DFT results

Measurements on Al (Fm-3m) find a mean surface energy of 0.98 J/m² (solid-vapor surface). At the LDA on rescaled PBEsol geometries level, the (557) face of aluminium in Fm-3m (unreconstructed, vicinal to (111)) (remark: not checked against measurements) shows an E_surf of 1.07 J m⁻².

At the LDA on r2SCAN+rVV10 geometries level, a freestanding 8-cation-layer (100) slab cleaved from bulk C2/m β-Ga2O3 (indexed on a 12.2 × 3.0 × 5.8 Å cell, bare) (remark: not checked against measurements) shows an E_surf (mean of both faces) of 0.77 J m⁻², an energy relative to the bulk β (C2/m) phase of 106.4 meV per cation and a size of the vacuum-level shift from one face to the other of 0.00 eV.

At the PBEsol on r2SCAN+rVV10 geometries level, a free-standing (001) film of 6 cation layers cut from monoclinic (P21/c) HfO2 (at +1.5% biaxial strain, bare) (remark: not checked against measurements) shows an E_surf (mean of both faces, relative to the equally strained crystal) of 1.73 J m⁻², a total energy referenced to the zero-strain bulk monoclinic phase (space group P21/c) of 508.3 meV per cation, an energy of the equally strained parent crystal relative to the unstrained bulk monoclinic (P21/c) phase of 19.6 meV per cation and a size of the vacuum-level shift from one face to the other of 0.00 eV.

According to PBEsol on r2SCAN+rVV10 geometries, a free-standing (001) film of 6 cation layers cut from θ (C2/m) Al2O3 (indexed on a 11.8 × 2.9 × 5.6 Å cell, 2×1 cell, with 1 × (O added as a peroxide) on each face per 34 Å² cell) (remark: not checked against measurements) has an E_surf (mean of both faces, relative to the crystal and free O2 at 0 K) of 1.60 J m⁻², an E_rel (refs. bulk R-3c α phase and free O2, 0 K) of 380.0 meV per cation, an energy of the crystal that it was cut from relative to the bulk α (corundum, R-3c) phase of 94.7 meV per cation, a surface peroxide formation energy E_f per extra O atom (bare slab reference, O2 reservoir, negative if favorable) of -1.595 eV and a size of the vacuum-level shift from one face to the other of 0.00 eV.

According to r2SCAN on r2SCAN+rVV10 geometries, a free-standing (010) slab of nonpolar orthorhombic (Pbcn) Hf0.5Zr0.5O2 with 6 cation layers (indexed on a 4.9 × 5.7 × 5.2 Å cell, Hf and Zr in alternate planes, with 1 H2O taken up on each face per 26 Å² cell) (remark: the same calculation in r2SCAN+rVV10 missed its lab check; it may have no barrier to the lower form; only metastable) has an E_surf (mean of both faces, relative to the crystal and free H2O at 0 K) of 0.61 J m⁻² and a reaction energy per H2O taken up by the bare film (negative if exothermic) of -1.302 eV.

At the PBEsol on r2SCAN+rVV10 geometries level, a free-standing (110) film of 10 cation layers cut from rock salt (Fm-3m) ZnO (bare) (remark: not checked against measurements) shows an E_surf (mean of both faces) of 1.61 J m⁻², a ΔE vs. bulk WZ (P63mc) of 484.1 meV per cation, an energy of the crystal that it was cut from relative to the bulk wurtzite (P63mc) phase of 226.5 meV per cation and a size of the vacuum-level shift from one face to the other of 0.00 eV.

According to rev-vdW-DF2, the (301) face of copper dialuminide in I4/mcm (outer planes as cut: Cu/Al/Al/Cu at depths of 0.0/0.4/0.5/0.9 Å, axes: 6.0 × 6.0 × 4.9 Å) (remark: not checked against measurements) has an E_surf (at mid-range chemical potentials) of 1.51 J m⁻², an E_surf (Al-poor limit) of 1.50 J m⁻² and an E_surf (Al-rich limit) of 1.52 J m⁻².

According to r2SCAN on r2SCAN+rVV10 geometries, a free-standing (011) slab of nonpolar orthorhombic (Pbcn) ZrO2 with 8 cation layers (indexed on a 5.0 × 5.6 × 5.2 Å cell, with 3 H2O taken up on each face per 38 Å² cell) (remark: the same calculation in r2SCAN+rVV10 missed its lab check; the Pbcn crystal isn't quite a minimum) has an E_surf (mean of both faces, relative to the crystal and free H2O at 0 K) of -0.18 J m⁻².

According to PBEsol on r2SCAN+rVV10 geometries, a freestanding (101)-oriented rutile TiO2 (P42/mnm) film 6 cation layers thick (2×1 cell, with 2 × (O replaced by NH) on each face per 50 Å² cell) (remark: not checked against measurements) has an E_surf (mean of both faces, relative to the crystal and free NH3 and H2O at 0 K) of 1.36 J m⁻² and a substitution energy relative to the clean slab, per O replaced by NH, with NH3 as reactant and H2O as by-product (negative if exothermic) of 0.363 eV.

According to r2SCAN+rVV10//rev-vdW-DF2, the (211) face of diplatinum silicide in I4/mmm (outer planes as cut: Pt/Pt/Si/Pt at depths of 0.0/0.8/1.3/1.7 Å, axes: 4.0 × 4.0 × 6.0 Å) (remark: not checked against measurements) has an E_surf (at mid-range chemical potentials) of 2.37 J m⁻².

According to RPBE//rev-vdW-DF2, the (110) face of titanium monosilicide in Pnma (outer planes as cut: Si/Si/Ti/Ti at depths of 0.0/0.3/0.7/1.2 Å, axes: 6.5 × 3.6 × 5.0 Å) (remark: not checked against measurements) has an E_surf (at mid-range chemical potentials) of 1.73 J m⁻².

According to LDA on rescaled PBEsol geometries, the (12 5 5) surface of Mo in Im-3m (unreconstructed, vicinal to (211)) (remark: not checked against measurements) has an E_surf of 3.48 J m⁻².

At the r2SCAN+rVV10 level, a free-standing (01-11) film of 6 cation layers cut from hexagonal (P-3m1) La2O3 (indexed on a 3.9 × 3.9 × 6.1 Å cell, 2×1 cell, with 3 HCl taken up on each face per 55 Å² cell) (remark: not checked against measurements) shows an E_surf (mean of both faces, relative to the crystal and free HCl at 0 K) of -0.83 J m⁻², an energy relative to the bulk hexagonal (P-3m1) phase and free HCl at 0 K of -236.5 meV per cation and a reaction energy per HCl taken up by the bare film (negative if exothermic) of -2.007 eV.

At the one-shot HSE06 on r2SCAN+rVV10 orbitals and geometries level, an isolated MgO(110) slab of 10 cation planes built from the B1 (Fm-3m) phase (at -2% biaxial strain, bare) (remark: not checked against measurements) shows an E_surf (mean of both faces, relative to the equally strained crystal) of 2.45 J m⁻², an energy relative to the bulk rock salt (Fm-3m) phase without strain of 390 meV per cation and an energy of the equally strained crystal that it was cut from relative to the bulk rock salt (Fm-3m) phase without strain of 25.4 meV per cation.

According to r2SCAN+rVV10//rev-vdW-DF2, the (10-10) face of vanadium disilicide in P6222 (outer planes as cut: Si/Si2/V/Si2 at depths of 0.0/0.6/1.3/1.9 Å) (remark: not checked against measurements) has an E_surf (at mid-range chemical potentials) of 2.63 J m⁻².

According to rev-vdW-DF2, the (102) face of moly disilicide in I4/mmm (outer planes as cut: Mo/Si/Si/Mo at depths of 0.0/0.4/0.8/1.2 Å, axes: 3.2 × 3.2 × 7.9 Å) (remark: not checked against measurements) has an E_surf (at mid-range chemical potentials) of 3.11 J m⁻², an E_surf (Si-poor limit) of 2.98 J m⁻² and an E_surf (Si-rich limit) of 3.24 J m⁻².

According to PBEsol on r2SCAN+rVV10 geometries, a freestanding (110)-oriented rutile SnO2 (P42/mnm) film 3 cation layers thick (bare) (remark: not checked against measurements) has an E_surf (mean of both faces) of 1.21 J m⁻², an energy relative to bulk rutile (P42/mnm) of 540.7 meV per cation and a size of the vacuum-level shift from one face to the other of 0.00 eV.

According to RPBE on rescaled PBEsol geometries, the (223) surface of CoSi2 (fluorite structure, unreconstructed, terrace ending in a whole Si-Co-Si layer, vicinal to (111), lowest-energy edge termination in PBEsol at midway chemical potentials, whose least coordinated atom is Si with 5 neighbours, with 1 more Si atom per period than the crystal and its terraces would have) (remark: not checked against measurements) has an E_surf (chemical potentials midway between the pure elements' limits) of 1.54 J m⁻².

At the one-shot HSE06 on r2SCAN+rVV10 orbitals and geometries level, a free-standing (110) film of 11 cation layers cut from zinc blende (F-43m) GaN (indexed on a 4.5 × 4.5 × 4.5 Å cell, bare) (remark: not checked against measurements) shows an E_surf (mean of both faces) of 1.94 J m⁻², a ΔE vs. bulk WZ (P63mc) of 332.9 meV per cation and an energy of the crystal that it was cut from relative to the bulk wurtzite (P63mc) phase of 17.9 meV per cation.

At the r2SCAN+rVV10 level, an isolated AlN(110) slab of 12 cation planes built from the B1 (Fm-3m) phase (bare) (remark: not checked against measurements) shows an E_surf (mean of both faces) of 3.82 J m⁻², a ΔE vs. bulk WZ (P63mc) of 745.2 meV per cation, an energy of the crystal that it was cut from relative to the bulk wurtzite (P63mc) phase of 289.1 meV per cation and a size of the vacuum-level shift from one face to the other of 0.00 eV.

At the r2SCAN+rVV10 on rescaled PBEsol geometries level, the (7 7 -2) surface of tantalum metal in Im-3m (unreconstructed, vicinal to (110)) (remark: not checked against measurements) shows an E_surf of 3.04 J m⁻².

According to optB88-vdW//rev-vdW-DF2, the (110) face of PdAl in P213 (outer planes as cut: Al/Al/AlPd/Pd at depths of 0.0/0.4/1.1/1.8 Å) (remark: not checked against measurements) has an E_surf (at mid-range chemical potentials) of 1.73 J m⁻².

According to r2SCAN+rVV10//rev-vdW-DF2, the (011) surface of Ni2Si in Pnma (outer planes as cut: Si2/Ni2/Ni2/Ni2 at depths of 0.0/0.2/1.0/1.4 Å, axes: 5.0 × 3.7 × 7.0 Å) (remark: not checked against measurements) has an E_surf of 2.70 J m⁻².

According to r2SCAN+rVV10//rev-vdW-DF2, the (110) face of nickel monoaluminide in Pm-3m (remark: not checked against measurements) has an E_surf of 2.02 J m⁻².